r2SCAN with semicore states predicts that an O atom (bonded to 1 In, 1 Ga and 2 Zn at 1.89 to 2.18 Å) in amorphous oxide with a metal composition of In:Ga:Zn = 2:1:3 (defect-free, quenched sample 4) (remark: such values missed their lab check; a learned potential made the glass) has a nuclear quadrupole coupling constant C_Q of ¹⁷O of -2.79 MHz.
LAK on r2SCAN geometries predicts that an O atom (bonded to 2 Ga and 1 Zn; 3.80 Å from the defect) at interstitial H (charge -1; as a hydroxyl; nearest metals Zn at 2.3 Å, Zn at 2.3 Å, Zn at 2.6 Å, Zn at 2.7 Å and In at 2.8 Å) in amorphous oxide with a metal composition of In:Ga:Zn = 1:3:6 (remark: such values missed their lab check; a learned potential made the glass; metals trap two of the electrons, and in HSE06 such forms are almost never as stable as charge +1) has a nuclear quadrupole coupling constant C_Q of ¹⁷O of 4.93 MHz.